Calculated properties

[PBEsol on HSE06 geometries] wurtzite GaN (space group P63mc), Ga on N's site, charge +1, spin 3/2, about C3v symmetry, nucleus: Ga with 4 N at 1.92 to 1.96 Å, 4.94 Å from the atom with the most spin, mean of 3 alike (remark: the isotropic part lacks core polarization): A_iso(⁶⁹Ga) = 10.5 MHz, ⁶⁹Ga anisotropic hyperfine parameter b (A∥ = a + 2b) = 1.58 MHz